{"formula": "amorphous InGaZnO4", "case": "H atom (of a hydroxyl; nearest O at 0.985 and 1.75 Å; its O has In at 2.13 Å (which has 5 O), In at 2.17 Å (6 O)) at an O vacancy holding two H (charge 0; as one H on metal and a hydroxyl; the missing O was bonded to 3 In; nearest metals In at 2.0 Å, In at 2.1 Å, In at 2.3 Å, Zn at 3.0 Å and Zn at 3.2 Å)", "xc": "HSE06 on r2SCAN geometries", "remark": "such values missed their lab check, which had only other elements; a learned potential made the glass; it may ionize in a larger cell; includes a lasting rearrangement of the glass", "quadrupole coupling C_Q of ²H [MHz]": 0.229, "field-gradient asymmetry η": 0.04}